{"compound": "tetragonal Nb₃Pt₄", "space_group": "I4/mmm, No. 139", "method": "PET-OMAD-S (machine-learned potential)", "bulk modulus [GPa]": 225}
{"compound": "TaAg4", "space_group": "C2/m", "method": "DFT (PBEsol)", "bulk modulus [GPa]": 150}